Q: What does HSE06 hybrid DFT give for the carbon–vacancy complex (CB–VN) in hexagonal BN (at the measured lattice, charge -1, spin 1/2, about C1 symmetry, nucleus: B with 3 N at 1.42 to 1.47 Å, 2.42 Å from the atom with the most spin) (remark: this charge is never the stable one)?
A: The boron-11 quadrupole coupling constant (QCC) is 3.68 MHz, the quadrupolar asymmetry parameter η_Q is 0.03, the Voronoi atomic spin population ρ is 0.029 electrons, the N_s↑ − N_s↓ in the atom's PAW sphere is 0.001 electrons and the integrated p spin density inside the atomic PAW sphere is 0.017 electrons.